With PBEsol, we obtain for Rb2InGaAs2O (space group Cm) (4 GPa) an average electron effective mass of 0.27 m0.
With r2SCAN, we obtain for MgHgZnCdS4 (space group Cm) an average electron effective mass of 0.16 m0.
With r2SCAN, we obtain for NaInSbH (space group P63mc) an average electron effective mass of 0.09 m0.
When unstrained SrO (Fm-3m) is measured, the electron mass is 0.77 m_e (polaron, Hall mobility). With TASK, we obtain for rock-salt SrO ((110) in-plane biaxial strain of +1%) (remark: doubtful) an average electron effective mass of 0.54 m0.
Calculations on Mg3Zn3Se4Te2 (space group P3m1) with HSE06 yield an average electron effective mass of 0.16 m0.
With r2SCAN+SOC, we obtain for Mg3S2Se (space group R3m) an average electron effective mass of 0.26 m0.
In experiments on Kr (solid, Fm-3m), the electron mass is 0.5 m_e (from Wannier series of methyl iodide impurity, impurity absorption spectra). Calculations on Kr (space group Fm-3m) with PBEsol yield an average electron effective mass of 0.53 m0.
With rVV10, we obtain for C10H6Tl2F4N4 (space group C2/m) (1 GPa) an average electron effective mass of 1.80 m0.
With r2SCAN, we obtain for InAl3STe5 (space group Cm) an average electron effective mass of 0.32 m0.
With r2SCAN+D3(BJ), we obtain for BrI (space group Cmcm) ((001) in-plane biaxial strain of -2%) an average electron effective mass of 0.73 m0.
Calculations on YGaO3 (space group R3c) with r2SCAN yield an average electron effective mass of 0.47 m0.
Calculations on In2GaAlP4 (space group R3m) with LDA yield an average electron effective mass of 0.11 m0.
Calculations on SnPbGe4Si10 (space group Amm2) (+1.5% biaxial (010) strain at constant perpendicular cell length) with r2SCAN (remark: doubtful) yield an average electron effective mass of 0.23 m0.
With r2SCAN, we obtain for CsK2Au3Sb2 (space group R-3m) an average electron effective mass of 0.26 m0.
Calculations on BaMg2O3 (space group Immm) with AM05 yield an average electron effective mass of 0.55 m0.
With r2SCAN+D3(BJ)-ATM, we obtain for C4H3N3 (space group Pc) (remark: doubtful) an average electron effective mass of 3.59 m0.
With PBEsol+U, we obtain for Sc2VPO8 (space group I-4m2) (6 GPa) an average electron effective mass of 1.52 m0.
Calculations on RbLi2BiCl6 (space group R-3) with r2SCAN yield an average electron effective mass of 1.10 m0.
Calculations on CsMg3ZnPAs2 (space group Pmm2) (-1.5% biaxial strain in the (010) plane) with PBEsol yield an average electron effective mass of 0.30 m0.
Calculations on HfSn3S7Se (space group R3m) ((0001) in-plane biaxial strain of -1.6%) with HSE06 yield an average electron effective mass of 0.39 m0.
As measured, unstrained SnS (Pnma) has an electron mass of 0.45 m_e (density-of-states, approximate). Calculations on SnS (space group P21/m) (lattice parameters set to SnSe values) with LDA yield an average electron effective mass of 0.21 m0.
Calculations on KBaGeO3F (space group P-6m2) with LAK yield an average electron effective mass of 0.54 m0.
With r2SCAN, we obtain for LaAg2SbO2Se2 (space group P4mm) (remark: doubtful: the gap is so narrow that the bands may be inverted) an average electron effective mass of 0.16 m0.
With GLLB-SC, we obtain for CsAlS2 (space group C2/c) (uniaxial strain ∥ [010]: -2.25%, transverse dimensions constant) an average electron effective mass of 0.37 m0.